{"compound": "Ag1 Na2 O2 Rb1", "space_group": "I4/mmm", "method": "DFT (PBEsol)", "remark": "without LO-TO splitting", "highest optical phonon frequency at Γ [cm-1]": 526}
{"compound": "Nb1 Pd8 Ti1", "space_group": "P4/m", "method": "MACE-MPA-0 (machine-learned potential)", "remark": "without LO-TO splitting", "highest optical phonon frequency at Γ [cm-1]": 188}
{"compound": "Ge1 Ni1 Ti1", "space_group": "P-6m2", "method": "DFT (PBEsol)", "remark": "without LO-TO splitting", "highest optical phonon frequency at Γ [cm-1]": 304}
{"compound": "Se2 Sn1 Te3 Zn4", "space_group": "R3m", "method": "PET-MAD-S 1.6 (machine-learned potential)", "remark": "doubtful: it relaxed to a cell whose proportions differ from the given one's by over 8%; without LO-TO splitting", "highest optical phonon frequency at Γ [cm-1]": 237}
{"compound": "Sr4AuIn3", "space_group": "Pmm2", "method": "SevenNet-0 (machine-learned potential)", "remark": "without LO-TO splitting", "highest optical phonon frequency at Γ [cm-1]": 102}
{"compound": "Hf1 Zn5 Zr4", "space_group": "P4/mmm", "method": "DFT (PBEsol)", "remark": "without LO-TO splitting", "highest optical phonon frequency at Γ [cm-1]": 200}
{"compound": "Co2AlSn2", "space_group": "P-3m1", "method": "MACE-MPA-0 (machine-learned potential)", "remark": "without LO-TO splitting", "highest optical phonon frequency at Γ [cm-1]": 275}
{"compound": "As2 Cd2 O7", "space_group": "P-1", "method": "MACE-MPA-0 (machine-learned potential)", "remark": "without LO-TO splitting", "highest optical phonon frequency at Γ [cm-1]": 868}
{"compound": "Nb8Mn", "space_group": "I4/mmm", "method": "GFN1-xTB (tight binding)", "remark": "without LO-TO splitting", "highest optical phonon frequency at Γ [cm-1]": 205}
{"compound": "Cu2 Hf1 P2", "space_group": "P-3m1", "system": "-0.5% biaxial strain parallel to (0001)", "method": "PET-OMAD-S (machine-learned potential)", "remark": "without LO-TO splitting", "highest optical phonon frequency at Γ [cm-1]": 371}
{"compound": "Ge1 Ni7", "space_group": "P-6m2", "method": "HSE06 hybrid DFT", "remark": "doubtful: the run may have ended in a false, metastable or unconverged electronic or spin state; without LO-TO splitting", "highest optical phonon frequency at Γ [cm-1]": 316}
{"compound": "Ga6 O1", "space_group": "R-3m", "method": "PET-OMAD-S (machine-learned potential)", "remark": "without LO-TO splitting", "highest optical phonon frequency at Γ [cm-1]": 544}